ordered Sr₀.₅Ca₀.₅RuO₃ [Amm2], -1% uniaxial deformation along [010]; DFT-PBEsol; D(E) averaged from about 0.2 eV below to about 0.2 eV above EF 0.671 states/eV per atom; strain energy 1.426 meV atom⁻¹; stress along the uniaxial loading direction (positive for tension) -3.478 GPa
ScInN2 [P4/mmm]; DFT-PBE; volume per atom 12.5 Å^3/atom
ordered In₀.₈Al₀.₂Sb [R3m]; PET-OMat-S (machine-learned potential); E_f -0.11 eV/atom
AlScGa₂O₆ [R3], R3-type order, 88% pairs of dissimilar atoms; SevenNet-0 (machine-learned potential); volume per atom 10.2 Å^3/atom
CuPt-type In₀.₅Ga₀.₅P, (0001) in-plane biaxial strain of +2%; GFN1-xTB (tight binding); volume per atom 24.8 Å^3/atom
Zr₃C₂ [P6₃/mmc]; DFT-r2SCAN; D(E) averaged from about 0.2 eV below to about 0.2 eV above EF 0.213 states/eV per atom
SnCd₃Sc₂O₈ [Cm], +2% uniaxial deformation along [001]; DFT-r2SCAN; lattice parameter a 18.30 Å; lattice parameter b 3.340 Å; lattice constant c 6.506 Å; density 5.694 g/cc; mean distance to the closest neighbouring atom 2.085 Å; smallest first-neighbour distance of oxygen 1.984 Å
WTiS2Se2 [P3m1], at 3 GPa; GFN1-xTB (tight binding); volume per atom 16.6 Å^3/atom
orthorhombic perovskite barium titanium oxide; HSEsol; computed VBM–CBM gap 3.51 eV; vs experiment: BaTiO3 (P4mm): band gap = 3.23 eV
NbPbAsO₆ [P312]; DFT-r2SCAN; minimum optical phonon frequency ω_min at the Γ point (imaginary modes negative) -43.27 cm^-1
nickel monotelluride (NiTe) [P6₃/mmc]; DFT-PBEsol; volume per atom 17.9 Å^3/atom
Sb₄Bi₃I₃ [C2/m]; PET-OMat-S (machine-learned potential); minimum optical phonon frequency ω_min at the Γ point (imaginary modes negative) -50.31 cm^-1
alpha-cristobalite germanium oxide; HSE06@PBE; computed VBM–CBM gap 5.28 eV; vs experiment: GeO2 (rutile, P42/mnm): band gap = 4.68 eV
Au₃Pd [C2/m], (100) in-plane biaxial strain of +1.6%; DFT-PBE; lattice parameter a 9.399 Å; lattice parameter b 3.013 Å; lattice constant c 10.07 Å; density 16.57 g/cc; mean distance to the closest neighbouring atom 2.850 Å; smallest first-neighbour distance of palladium 2.849 Å
GeBiSbTe4, sheet, +4% uniaxial strain in its plane, at right angles to a shortest lattice vector; HSE06@PBE; CBM depth below vacuum 4.35 eV
Al₂In₂N₃As [Cm], -2.4% uniaxial deformation along [010]; DFT-PBEsol; distance from Al to its farthest first-shell neighbor 2.010 Å; ⟨ε⊥⟩ 0.788 %